Simulation summary

| formula | system | theory | remark | Cu 2p3/2 BE (vs. E<sub>F</sub>, one-point calibration to experiment) [eV] | E<sub>B</sub>(Cu 2p3/2) − E<sub>B</sub>(substrate Cu 2p3/2) [eV] |
|---|---|---|---|---|---|
| clean Cu(100) | surface Cu atom (bonded to 8 Cu, and to F of the adsorbate; 0.1 Å above the adsorbate-free surface's top heavy atom; one of 4 alike) beside reacted XeF2 (split into Xe (on Cu) and 2 × F (on Cu)), coverage = 0.99/nm2 | RPBE ΔSCF on r2SCAN+rVV10 geometries | its lab check passed, but had no case like this; other products may be lower | 932.18 | -0.63 |